Calculated properties

Task: estimate the r²SCAN+rVV10 on rescaled rev-vdW-DF2 geometries result for Nb substituting for one Ti atom at a depth of 5.1 Å in Si/Ti-terminated TiSi(210) (axes b < c < a) (remark: the same calculation in rev-vdW-DF2 missed its lab check on pure metals).
Answer: substitution energy (Nb taken from solid Nb, Ti returned to solid Ti) 0.21 eV

Task: estimate the BEEF-vdW on rescaled rev-vdW-DF2 geometries result for Sb_Ta defect at a depth of 0.9 Å in N-terminated ε-TaN(101̄1) (Sb relaxes off the site) (remark: the same calculation in rev-vdW-DF2 missed its lab check on pure metals; metastable, as a structure with a displaced host atom lies lower).
Answer: substitution energy (Sb taken from gaseous SbH3 minus 3/2 H2, Ta returned to solid Ta) 0.88 eV and segregation energy (from the like site 3.3 Å deep, negative if this site is favored) -2.52 eV

Q: What does rev-vdW-DF2 give for a single Ta-for-Al substitution 2.1 Å under the mixed Al–Ru termination of RuAl(110) (remark: this method missed its lab check on pure metals)?
A: The substitution energy (Ta taken from solid Ta, Al returned to solid Al) is -0.51 eV and the segregation energy (from the like site 4.2 Å deep, negative if this site is favored) is -0.05 eV.

Q: What does RPBE on rescaled rev-vdW-DF2 geometries give for I in place of one Ru atom 4.4 Å below the Ru(10-11) surface (remark: the same calculation in rev-vdW-DF2 missed its lab check on pure metals)?
A: The substitution energy (I taken from gaseous HI minus ½ H2, Ru returned to solid Ru) is 4.10 eV.

Q: What does BEEF-vdW on rescaled rev-vdW-DF2 geometries give for the Si-terminated (021) surface of C49-TiSi₂ containing one Zn-on-Ti point defect at a depth of 1.0 Å (axes a < c < b, Zn relaxes off the site) (remark: the same calculation in rev-vdW-DF2 missed its lab check on pure metals; the real surface would probably be partly covered by its own adatoms)?
A: The substitution energy (Zn taken from solid Zn, Ti returned to solid Ti) is 2.10 eV.

Task: estimate the r²SCAN+rVV10 on rescaled rev-vdW-DF2 geometries result for Ag in place of one Si atom 2.3 Å below the Mo/Si-terminated tetragonal MoSi2(110) surface (remark: the same calculation in rev-vdW-DF2 missed its lab check on pure metals).
Answer: substitution energy (Ag taken from solid Ag, Si returned to solid Si) 3.39 eV

Q: What does rev-vdW-DF2 give for Rh in place of one W atom in the top plane of the W(100) surface (remark: this method missed its lab check on pure metals; a whole plane shifted sideways, so it may depend on the slab's size)?
A: The substitution energy (Rh taken from solid Rh, W returned to solid W) is -1.23 eV and the segregation energy (from the like site 4.6 Å deep, negative if this site is favored) is -1.91 eV.

Task: estimate the BEEF-vdW on rescaled rev-vdW-DF2 geometries result for Sb substituting for one Ti atom at a depth of 3.8 Å in Si/Ti-terminated Ti₅Si₃(0001) (remark: the same calculation in rev-vdW-DF2 missed its lab check on pure metals).
Answer: substitution energy (Sb taken from gaseous SbH3 minus 3/2 H2, Ti returned to solid Ti) 1.90 eV